First-principles data

DFT (r2SCAN) predicts that HoHS (P-6m2) has a number of electrons in occupied 5d states per Ho atom of 2.0, a number of electrons in occupied 1s states per H atom of 1.1, a H 1s-band center vs. VBM (occupied states) of -3.24 eV, a number of electrons in occupied 3p states per S atom of 4.6 and a S 3p-band center vs. VBM (occupied states) of -2.72 eV.
r2SCAN+rVV10 gives LaYSe2 (R3m) a number of electrons in occupied 5d states per La atom of 2.3, a number of electrons in occupied 4f states per La atom of 0.2, a band center ε_4f − EF of occupied La states of -2.75 eV, a number of electrons in occupied 4d states per Y atom of 2.1, a number of electrons in occupied 4p states per Se atom of 4.5 and a band center ε_4p − EF of occupied Se states of -4.70 eV.
r2SCAN+rVV10 gives NaPb2LaI8 (P2/m) a number of electrons in occupied 5p states per I atom of 5.4 and an I 5p-band center vs. VBM (occupied states) of -1.36 eV.
DFT (r2SCAN) predicts that PbPdUO6 (P-31c) has a number of electrons in occupied 6s states per Pb atom of 1.9, a Pb 6s-band center vs. VBM (occupied states) of -5.37 eV, a number of electrons in occupied 6p states per Pb atom of 0.8, a Pb 6p-band center vs. VBM (occupied states) of -3.44 eV, a number of electrons in occupied 4d states per Pd atom of 7.9 and a Pd 4d-band center vs. VBM (occupied states) of -4.06 eV.
DFT (r2SCAN) gives LaNiZn2 (R3m) a number of electrons in occupied 5d states per La atom of 2.6, a band center ε_5d − EF of occupied La states of -2.03 eV, a number of electrons in occupied 4f states per La atom of 0.2, a band center ε_4f − EF of occupied La states of -1.47 eV, a number of electrons in occupied 3d states per Ni atom of 9.0 and a band center ε_3d − EF of occupied Ni states of -1.76 eV.
DFT (r2SCAN) predicts that YFeGa2 (Cmmm) has a number of electrons in occupied 4p states per Ga atom of 2.4 and a band center ε_4p − EF of occupied Ga states of -2.71 eV.
DFT (r2SCAN) predicts that RbSb2O4(PO4) (C2/c) has a number of electrons in occupied 3p states per P atom of 1.1, a P 3p-band center vs. VBM (occupied states) of -5.52 eV, a number of electrons in occupied 2p states per O atom of 5.1 and an O 2p-band center vs. VBM (occupied states) of -2.48 eV.
DFT (r2SCAN) predicts that CrRu4Al3 (P4/mmm) has a number of electrons in occupied 3d states per Cr atom of 4.9, a band center ε_3d − EF of occupied Cr states of -2.40 eV, a number of electrons in occupied 4d states per Ru atom of 7.5, a band center ε_4d − EF of occupied Ru states of -2.39 eV, a number of electrons in occupied 3p states per Al atom of 2.0 and a band center ε_3p − EF of occupied Al states of -3.72 eV.
DFT (r2SCAN) gives Sr2Cu2SbP (P-6m2) a number of electrons in occupied 3d states per Cu atom of 9.8, a band center ε_3d − EF of occupied Cu states of -3.57 eV, a number of electrons in occupied 5s states per Sb atom of 1.7, a band center ε_5s − EF of occupied Sb states of -10.14 eV, a number of electrons in occupied 5p states per Sb atom of 4.7 and a band center ε_5p − EF of occupied Sb states of -3.12 eV.
DFT (r2SCAN) gives CaCu8Sb4 (I4/m) a number of electrons in occupied 3d states per Cu atom of 9.8, a band center ε_3d − EF of occupied Cu states of -3.14 eV, a number of electrons in occupied 5s states per Sb atom of 1.7, a band center ε_5s − EF of occupied Sb states of -9.76 eV, a number of electrons in occupied 5p states per Sb atom of 4.1 and a band center ε_5p − EF of occupied Sb states of -3.44 eV.
r2SCAN+rVV10 predicts that C14H9CuN6S (Ama2) has a number of electrons in occupied 1s states per H atom of 0.6, a H 1s-band center vs. VBM (occupied states) of -7.17 eV, a number of electrons in occupied 3p states per S atom of 4.4 and a S 3p-band center vs. VBM (occupied states) of -3.46 eV.
DFT (r2SCAN) gives TaNbGe (Pnma) a number of electrons in occupied 4p states per Ge atom of 2.9 and a band center ε_4p − EF of occupied Ge states of -3.93 eV.